First-principles data

C in Fd-3m, S on C's site next to a vacancy of C, in the lowest form on its migration path | r2SCAN meta-GGA (remark: this method missed its lab check) | relaxation volume in charge state 0 1.4 Å3
HfO2 in Pca21, La on Hf's site next to N on O's site, in its lowest form at each charge | DD-r2SCAN (remark: not checked against measurements) | relaxation volume in charge state 0 14.3 Å3 | dE_f/dε for biaxial strain in the (001) plane, tension positive, q = 0 -204 meV/% | slope of defect formation energy vs. axial tensile strain, uniaxial stress in the [100] direction, q = 0 -102 meV/%
m-zirconium oxide, C replacing O neighboring Cl replacing O, most stable configuration of each charge state | DD-r2SCAN (remark: not checked against measurements) | relaxation volume for q = -1, E$_{F}$ at the VBM 25.3 Å3 | V$_{rel}$ (q = -1, E$_{F}$ = CBM) 25.0 Å3 | biaxial strain coefficient of the formation energy ((001) plane, tensile strain positive) in charge state -1, Fermi energy at the valence-band maximum -153 meV/% | strain coefficient of the formation energy for uniaxial stress along [100], tension positive, charge state q = -1, E$_{F}$ = VBM -244 meV/%
tetragonal NbAl$_{3}$ (niobium trialuminide) in I4/mmm, No. 139, one B atom captured by the Al monovacancy, lowest-energy Al site, B coordinated by 4 Nb and 8 Al | r2SCAN meta-GGA (remark: rough, from a coarse k-mesh) | relaxation volume -8.7 Å3